DFT results

When a neutral Ti-on-Ba antisite in Ba2TiRuO6 [P4/mmm] (30-atom cell) is calculated with r²SCAN, the density of states within about 0.4 eV of the Fermi level is 0.197 states/eV per atom, the spin polarisation near the Fermi level is -67.76 %, the net spin moment of the cell is 4 μB and the largest spin moment on one atom is 0.913 μB. We ran HSE06 on a (11$\bar{2}$0) surface slab of CaLa$_2$P (thickness t ≈ 8 Å (ordered-cell indices), Ba substitution at the outermost Ca sites) and found that its work function is 2.56 eV.